First-principles data

Calculations on Ca4H6O (P42/nmc) with r²SCAN yield a NN Ca–O separation of 2.22 Å and a NN Ca–H separation of 2.30 Å.
Calculations on Y4Te2SeS (P2/m) with r²SCAN+rVV10 yield a NN Y–S separation of 2.72 Å, a NN Y–Se separation of 2.83 Å and a NN Y–Te separation of 3.08 Å.